Computed values

At the r2SCAN level, SrPd4Si12 [Im-3, no. 204] shows a number of 4d electrons per palladium atom in filled states of 9.2, a centre of gravity of the occupied Pd 4d states with respect to the Fermi energy of -4.16 eV, a number of 3p electrons per silicon atom in filled states of 2.7 and a centre of gravity of the occupied Si 3p states with respect to the Fermi energy of -3.26 eV.

At the r2SCAN+U level, Cs2UI5Br [Cm, no. 8] shows an electron DOS effective mass of 14 m0, an effective DOS Nc (T = 300 K) of 1.4e+21 per cm³, an energy separation to the next conduction band of the same spin of 0.00 eV, a hole effective mass mp* of 4.4 m0, an effective hole mass for density of states calculations of 6.4 m0 and a valence band effective density of states Nv at 300 K of 4.1e+20 per cm³.

At the r2SCAN+U level, erythrosiderite (K2FeCl5·H2O) shows a net magnetic moment μ of 0.0 Bohr magnetons per atom.

According to r2SCAN+rVV10, Tl2NbBr6 [P21/c] has an atomic volume of 31 Å³ per atom.

According to r2SCAN, Cd2SnSiP4 [I-4, no. 82] has a B/G ratio of 2.02, a longitudinal sound velocity vL of 5.24 km s⁻¹, a speed of sound (transverse waves) of 2.86 km s⁻¹, an average sound velocity of 3.19 km s⁻¹, a TD of 332 K and a minimum lattice thermal conductivity κ_min of 0.75 W m⁻¹ K⁻¹.

At the HSE06 level, CuMn4S8 [F-43m, no. 216] shows a calculated band gap of 0.0 eV.

At the r2SCAN level, Sr2Au4Sn3Ge [P-4m2, no. 115] shows a bare Drude plasma energy of 4.76 eV, a minimum unscreened ħω_p over polarizations of 3.67 eV, an energy of the lowest plasmon mode of 11.83 eV, a plasmonic figure of merit −ε′/ε″ at 633 nm of 0.46, a solar energy absorption of an opaque layer of 36 % and a luminous transmittance T_lum for a 10 nm thin film of 34 %.

At the r2SCAN level, Ba3In9Bi2 [Immm, no. 71] shows a shear modulus μ of 15.8 GPa, a Young modulus of 41.6 GPa, a Poisson's ratio of 0.32, a crystal density of 7.00 g cm⁻³, a hydrostatic bulk modulus of 37.7 GPa and a universal anisotropy factor AU of 0.41.

According to r2SCAN, SmRu2B2 [Fddd, no. 70] has a shear modulus μ of 60.1 GPa, a Young modulus of 163 GPa, a Poisson's ratio of 0.36, a crystal density of 8.53 g cm⁻³, a hydrostatic bulk modulus of 188 GPa and a universal anisotropy factor AU of 0.80.

At the r2SCAN level, Sr4Cu3Ga [Pmm2] shows a reflectivity (450 nm) of 44 %, a reflectivity (550 nm) of 59 %, a reflectivity (633 nm) of 59 % and a reflectivity (650 nm) of 60 %.

At the r2SCAN level, Ti4SnC2 [R-3m, no. 166] shows a centre of gravity of the occupied C 2p states with respect to the Fermi energy of -3.61 eV.

At the r2SCAN+rVV10 level, Ca6Bi2AsP [P21/c, no. 14] shows an energy separation between the two highest valence bands of 0.01 eV.

At the HSE06 level, SrBr2·2H2O [C2/m] shows a calculated lowest direct bandgap of 5.75 eV and a calculated E_gap with SO coupling of 5.67 eV.

At the r2SCAN level, Sc2TaPt9 [P4/mmm, no. 123] shows a heat of formation of -1.0 eV per atom.

At the r2SCAN level, VCrB4 [I-4m2, no. 119] shows a V-3d N(EF) per eV per V atom of 0.85, a Cr-3d N(EF) per eV per Cr atom of 0.70 and a B-2p N(EF) per eV per B atom of 0.076.

At the r2SCAN level, LaEuPd4P4 [P4/mmm, no. 123] shows a heat of formation of -1.0 eV per atom.

According to r2SCAN, NaThON [R-3m, no. 166] has a shortest Th–N distance of 2.34 Å and a shortest Na–O distance of 2.38 Å.

According to r2SCAN, Nb6PtGa [I4/mmm, no. 139] has a shortest Nb–Nb distance of 2.80 Å, a shortest Nb–Ga distance of 2.82 Å and a shortest Nb–Pt distance of 2.82 Å.

At the r2SCAN+rVV10 level, Pt(SO4)2 [P21/c] shows a calculated band gap of 0.3 eV.

According to r2SCAN+rVV10, FrRuS2 [Immm, no. 71] has a mh* along b of 2.0 m0, an a-axis hole effective mass of 2.0 m0 and a c-axis hole effective mass of 4.0 m0.

According to r2SCAN+rVV10, La4SiBiSe2 [P2/m, no. 10] has a ρλ along the worst axis of 33.4 ×10⁻¹⁶ Ω m².

According to r2SCAN, MgPd5As [P4/mmm, no. 123] has an imaginary part of the dielectric constant due to interband transitions at 3 eV of 11 and an imaginary part of the dielectric constant due to interband transitions at 5 eV of 4.5.

According to r2SCAN, Bi2ScAlO6 [P21/c] has an elastic constant C46 of -4.0 GPa.

According to r2SCAN+rVV10, Nb3TeICl6 [P3m1, no. 156] has an energy separation between the two highest valence bands of 0.00 eV.

At the r2SCAN shifted to the HSE06 gap level, Cs2Pu3O8(SeO3)2 [P-1, no. 2] shows a n(589 nm) at 9° from c of 1.88, a refractive index at 589 nm for light polarized at 48° to b of 1.94 and a refractive index at 589 nm in a direction 25° from the a axis of 2.00.

Experiment gives Al2S3 (P61) a cohesive energy of 4.59 eV per atom (heats of formation) and a density of 2.32 g/cm³ (single crystal). According to r2SCAN, hexagonal alpha-Al2S3 has a ΔE_hull of 0.0 meV atom⁻¹, a cohesive energy per atom of 4.45 eV per atom and a crystal density of 2.33 g cm⁻³.

According to r2SCAN+rVV10, K3Y2InSe6 [C2/m, no. 12] has a number of 3p electrons per potassium atom in filled states of 6.0, an occupied K 3p band center relative to the valence band maximum of -13.14 eV, a number of 4d electrons per yttrium atom in filled states of 1.7, a number of 5s electrons per indium atom in filled states of 1.0, an occupied In 5s band center relative to the valence band maximum of -5.21 eV and a number of 5p electrons per indium atom in filled states of 1.6.

At the r2SCAN level, MnFe3Pt12 [P4/mmm, no. 123] shows an electronic density of states at the Fermi level N(EF) of 0.78 per eV per atom.

At the r2SCAN+U level, Ba3Fe2PtO9 [P-3m1, no. 164] shows an electric field gradient (EFG) Vzz at iron nuclei of 2.04 ×10²¹ V/m² and a Fe-site field-gradient asymmetry parameter of 0.00.

According to r2SCAN+U, BaPrMn2O6 [P4/mmm, no. 123] (remark: 4f levels left out) has a total magnetic moment without the 4f contribution of 7 μB per formula unit, a μ₀M (excl. 4f moments) of 0.69 T and a degree of spin polarisation at the Fermi energy in per cent (4f moments omitted) of 100.

According to r2SCAN, Tl3B3S10 [P-1, no. 2] has a ΔE_hull of 0.0 meV atom⁻¹, a cohesive energy per atom of 3.83 eV per atom, a crystal density of 4.45 g cm⁻³ and a formation energy with SOC of -0.403 eV per atom.

At the r2SCAN level, IrZn3 [P63/mmc, no. 194] shows a real part ε1 of the complex permittivity for 633 nm light of -6.3 and an imaginary part of the dielectric constant at a wavelength of 633 nm of 13.